DFT results

Crystal	Space group	Case	Method	Remark	E$_{surf}$ [J/m2]	measured
zinc-blende gallium nitride(110) surface	F$\bar{4}$3m	9.5 Å film	LDA	doubtful: it includes the strain energy of another functional's geometry	2.12	-
Pt	Fm-3m	(110) surface, 12.5 Å film	RPBE+SOC	doubtful: it includes the strain energy of another functional's geometry	1.63	Pt (Fm-3m): mean surface energy = 2.28 J/m² (at the melting point)
TaMo(100) surface	Cmmm	9.6 Å film	PET-OMat-S (machine-learned potential)	-	3.04	-
Ta	Im-3m	(110) surface, 9.3 Å film	PBE	doubtful: it includes the strain energy of another functional's geometry	2.34	Ta (bcc, Im-3m): mean surface energy = 2.8 J/m²
monoclinic GaAlO$_3$(100) surface	-	17.5 Å film	rSCAN	doubtful: it includes the strain energy of another functional's geometry	0.83	-
W$_6$C$_5$(010) surface	C2/m	13.7 Å film	PBE	doubtful: it includes the strain energy of another functional's geometry	2.79	-
ordered InP$_{0.2}$As$_{0.8}$(100) surface	I$\bar{4}$	19.1 Å film	rev-vdW-DF2	doubtful: it includes the strain energy of another functional's geometry	0.79	-
low quartz (silica)	-	(0001) surface plane, 5.5 Å film	BKS (force field)	-	3.59	SiO2 (quartz, P3121): mean surface energy = 0.78 J/m² (powder)
W (tungsten)	-	(110) surface plane, 13.5 Å film	PW91	doubtful: it includes the strain energy of another functional's geometry	3.15	W (Im-3m): mean surface energy = 2.8 J/m² (solid-vapor surface)
LaNi$_2$Si(11$\bar{2}$0) surface	R$\bar{3}$m	6.0 Å film	PET-MAD-S 1.6 (machine-learned potential)	-	1.52	-
In4GaP5	R3m	(11-20) surface, 6.2 Å film	r2SCAN	doubtful: it includes the strain energy of another functional's geometry	0.76	-
NbP$_2$ (niobium diphosphide)	C2/m	(100) surface plane, 7.7 Å film	PBE	doubtful: it includes the strain energy of another functional's geometry	2.15	-
IrPtAl$_3$(11$\bar{2}$0) surface	P3m1	6.3 Å film	WC	doubtful: it includes the strain energy of another functional's geometry	1.73	-
wurtzite cadmium telluride(11$\bar{2}$0) surface	P6$_3$mc	9.2 Å film	PBEsol	-	0.23	-
GaSb (gallium antimonide)	I$\bar{4}$m2	(100) surface plane, 21.8 Å film	PBEsol	doubtful	0.46	-
BiSbO$_4$ (bismuth antimonate)	Cmmm	(010) surface plane, 7.4 Å film	PBE+D4	doubtful: it includes the strain energy of another functional's geometry	0.48	-
SrNiO$_2$(001) surface	Cmcm	5.6 Å film	rigid-ion Morse (force field)	-	1.05	-
Laves phase Mg$_2$Cu$_3$Si(10$\bar{1}$0) surface	-	4.3 Å film	AM05	doubtful: it includes the strain energy of another functional's geometry	1.59	-
CaC2-type yttrium dicarbide(100) surface	-	7.2 Å film	LDA	doubtful: it includes the strain energy of another functional's geometry	1.56	-
alpha-titanium(0001) surface	-	16.2 Å film	MACE-MPA-0 (machine-learned potential)	-	1.87	Ti (P63/mmc): mean surface energy = 1.7 J/m²
NaYF$_4$ (sodium yttrium fluoride)	R$\bar{3}$m	(11$\bar{2}$0) surface plane, 7.7 Å film	WC	doubtful: it includes the strain energy of another functional's geometry	0.46	-
hessite (silver telluride)	-	(001) surface plane, 11.6 Å film	RPBE	doubtful: it includes the strain energy of another functional's geometry	0.35	-
MgZn5O6	C2	(100) surface, 14.5 Å film	MACE-MPA-0 (machine-learned potential)	-	0.95	-
SrCuNiAs$_2$(100) surface	I$\bar{4}$m2	6.2 Å film	PBEsol	-	1.04	-
Mn$_2$Fe$_3$(010) surface	Fmmm	3.9 Å film	PET-OMat-S (machine-learned potential)	-	2.39	-
Pb2SSe	R-3m	(11-20) surface, 4.3 Å film	PBEsol	doubtful: it includes the strain energy of another functional's geometry	0.26	-
TiN (titanium nitride)	-	(001) surface plane, 19.1 Å film	PBEsol	doubtful: it includes the strain energy of another functional's geometry	1.49	-
AgCu$_2$Sn(100) surface	Ama2	4.4 Å film	PBEsol+D3(BJ)	doubtful: it includes the strain energy of another functional's geometry	1.71	-
hexagonal yttrium oxide(11$\bar{2}$0) surface	P$\bar{3}$m1	7.3 Å film	MACE-MPA-0 (machine-learned potential)	-	1.35	Y2O3 (cubic, Ia-3): mean surface energy = 1.66 J/m² (surface enthalpy)
Ruddlesden-Popper barium orthoplumbate(001) surface	-	19.9 Å film	SevenNet-0 (machine-learned potential)	-	0.51	-
rhombohedral Sb	R-3m	(0001) surface, 14.7 Å film	PBEsol	-	0.29	-
WN (tungsten mononitride)	P6$_3$mc	(10$\bar{1}$0) surface plane, 5.0 Å film	WC	doubtful: it includes the strain energy of another functional's geometry	1.49	-